Simulation summary

1. NaICl2 in R-3m: r2SCAN+SOC computed band gap 2.32 eV
2. AgBr in F-43m, cubic: LDA computed band gap 0.68 eV; vs observed: AgBr (Fm-3m): band gap 2.8 eV